First-principles data

a-InGaZnO4 (low density, 5.24 g/cc), O atom (bonded to 1 In, 1 Ga and 1 Zn; 2.78 Å from the defect) at an O vacancy holding two H (charge +2; as one H on metal and a hydroxyl; the missing O was bonded to 2 Ga and 2 Zn; nearest metals Ga at 1.8 Å, Ga at 1.9 Å, Zn at 2.6 Å, Zn at 3.4 Å and Zn at 3.6 Å) / HSE06 on r2SCAN geometries (remark: such values missed their lab check; a learned potential made the glass; includes a lasting rearrangement of the glass) / electric quadrupole coupling constant C_Q of the O-17 nucleus -5.61 MHz